Computed values

1. Si4CSn3 [R3m], at 3 GPa: DFT (r2SCAN) average DOS within approximately ±0.2 eV of the Fermi level 0.151 states/eV per atom
2. tetragonal MnCoS₂ [P4̄m2, No. 115]: LDA (VWN) average DOS within approximately ±0.2 eV of the Fermi level 0.678 states/eV per atom, avg. Fermi velocity vF 2.220 10⁵ m/s
3. tetragonal ordered LaIn₀.₅Ga₀.₅ [P4/mmm, No. 123]: DFT (PBEsol) average DOS within approximately ±0.2 eV of the Fermi level 0.612 states/eV per atom, avg. Fermi velocity vF 3.262 10⁵ m/s
4. hexagonal Hf₄GaGeC₂ [P6̄m2, No. 187]: TM average DOS within approximately ±0.2 eV of the Fermi level 0.331 states/eV per atom
5. tetragonal PdNi₂Al [P4/mmm, No. 123]: AM05 average DOS within approximately ±0.2 eV of the Fermi level 0.962 states/eV per atom, avg. Fermi velocity vF 2.486 10⁵ m/s, spin polarisation in the vicinity of the Fermi level -35.83 %, maximum spin magnetic moment on a single atom 0.289 μB
6. orthorhombic NiPtCuAl₃ [Pmm2, No. 25]: hybrid DFT (HSE06) average DOS within approximately ±0.2 eV of the Fermi level 0.272 states/eV per atom
7. tetragonal PtNi₃Ge₂ [P4mm, No. 99]: hybrid DFT (HSE06) average DOS within approximately ±0.2 eV of the Fermi level 0.133 states/eV per atom
8. bcc Ag: SCAN average DOS within approximately ±0.2 eV of the Fermi level 0.273 states/eV per atom, avg. Fermi velocity vF 14.27 10⁵ m/s
9. Mo3Co3Pt2 [Pmm2]: DFT-LDA average DOS within approximately ±0.2 eV of the Fermi level 1.167 states/eV per atom, spin polarisation in the vicinity of the Fermi level -29.79 %, maximum spin magnetic moment on a single atom 1.510 μB
10. trigonal LaTiO₃ [P3m1, No. 156]: DFT (PBEsol) average DOS within approximately ±0.2 eV of the Fermi level 0.513 states/eV per atom, spin polarisation in the vicinity of the Fermi level 91.61 %, maximum spin magnetic moment on a single atom 0.821 μB [lab value: LaTiO3 (orthorhombic, Pnma): ordered moment 0.46 μB (for Ti)]
11. NaCl-type CdSe, +3.6% shear strain between [110] and [001]: DFT (PBEsol) average DOS within approximately ±0.2 eV of the Fermi level 0.295 states/eV per atom, avg. Fermi velocity vF 4.191 10⁵ m/s, strain energy Es 2.182 meV per atom, shearing stress 0.920 GPa
12. monoclinic ZnHgSSe [P2/m, No. 10]: rSCAN average DOS within approximately ±0.2 eV of the Fermi level 0.259 states/eV per atom
13. orthorhombic MgIrSn₂ [Cmcm, No. 63]: DFT (PBEsol) average DOS within approximately ±0.2 eV of the Fermi level 0.282 states/eV per atom
14. Mo3Ru3AgAl [Pmm2], +3% shear strain between [010] and [001]: WC average DOS within approximately ±0.2 eV of the Fermi level 0.961 states/eV per atom
15. cubic Hf₃Sn [Pm3̄n, No. 223]: hybrid DFT (HSE06) average DOS within approximately ±0.2 eV of the Fermi level 0.829 states/eV per atom
16. HfNb2Si2C5 [P3m1]: DFT-LDA average DOS within approximately ±0.2 eV of the Fermi level 0.377 states/eV per atom
17. orthorhombic SrNi₃O₄ [Cmmm, No. 65], on the lattice of SrCu3O4: DFT (r2SCAN) average DOS within approximately ±0.2 eV of the Fermi level 0.466 states/eV per atom, spin polarisation in the vicinity of the Fermi level -98.86 %, maximum spin magnetic moment on a single atom 1.224 μB
18. MnP-type PdGe [Pnma]: hybrid DFT (HSE06) average DOS within approximately ±0.2 eV of the Fermi level 0.258 states/eV per atom, Voigt–Reuss–Hill shear modulus 50.65 GPa, Hill-averaged Young's modulus 135.4 GPa, VRH Poisson's ratio 0.337, longitudinal sound speed in the polycrystalline material 4.707 km/s, polycrystalline transverse sound velocity 2.336 km/s
19. hexagonal CoNi₃SiGe [P6̄m2, No. 187]: MGGAC average DOS within approximately ±0.2 eV of the Fermi level 0.624 states/eV per atom
20. rhombohedral Ag₃Al₄ [R3̄m, No. 166]: vdW-DF2 (remark: doubtful: the k-mesh, or the interpolation on it, may be too coarse) average DOS within approximately ±0.2 eV of the Fermi level 0.334 states/eV per atom
21. monoclinic TaPd₇ [C2/m, No. 12]: DFT-LDA average DOS within approximately ±0.2 eV of the Fermi level 0.616 states/eV per atom
22. orthorhombic Zr₃MoRu₂Si₃ [Amm2, No. 38]: optB88-vdW (remark: doubtful: the average over energy may be far from the value at the Fermi level itself, and can even change the other way) average DOS within approximately ±0.2 eV of the Fermi level 0.357 states/eV per atom
23. YPd5Al2 [I4/mmm], at 5 GPa: DFT (PBEsol) average DOS within approximately ±0.2 eV of the Fermi level 0.254 states/eV per atom
24. hexagonal Nb₆FeBi₂ [P6̄2m, No. 189], -3% biaxial strain in the (11-20) plane: DFT-LDA average DOS within approximately ±0.2 eV of the Fermi level 0.795 states/eV per atom
25. trigonal Ti₃S₄Te₂ [P3̄m1, No. 164]: mBEEF average DOS within approximately ±0.2 eV of the Fermi level 0.357 states/eV per atom
26. cubic PtAg [Pm3̄m, No. 221]: DFT-LDA average DOS within approximately ±0.2 eV of the Fermi level 1.245 states/eV per atom, avg. Fermi velocity vF 3.126 10⁵ m/s
27. hexagonal Y₃Ni₂Ag₃ [P6̄2m, No. 189]: hybrid DFT (HSE06) (remark: doubtful: the average over energy may be far from the value at the Fermi level itself, and can even change the other way) average DOS within approximately ±0.2 eV of the Fermi level 0.544 states/eV per atom
28. Zr2S [P63/mmc], at 5 GPa: OFR2 average DOS within approximately ±0.2 eV of the Fermi level 0.415 states/eV per atom
29. CaCu5-type LaNi₅, +1.12% shear strain between [0001] and [11-20]: DFT (PBEsol) average DOS within approximately ±0.2 eV of the Fermi level 1.065 states/eV per atom, spin polarisation in the vicinity of the Fermi level -21.32 %, maximum spin magnetic moment on a single atom 0.306 μB, strain energy Es 0.378 meV per atom, shearing stress 0.790 GPa
30. tetragonal TaNiGe [P4/nmm, No. 129]: DFT (PBEsol) average DOS within approximately ±0.2 eV of the Fermi level 0.782 states/eV per atom
31. orthorhombic Sr₂Cr₂O₅ [Pmmm, No. 47], spins alternating (001) planes: DFT (r2SCAN) (remark: doubtful) average DOS within approximately ±0.2 eV of the Fermi level 0.415 states/eV per atom, spin polarisation in the vicinity of the Fermi level -11.91 %, maximum spin magnetic moment on a single atom 3.152 μB
32. hexagonal Sc₆CoSe₂ [P6̄2m, No. 189]: DFT-LDA average DOS within approximately ±0.2 eV of the Fermi level 1.266 states/eV per atom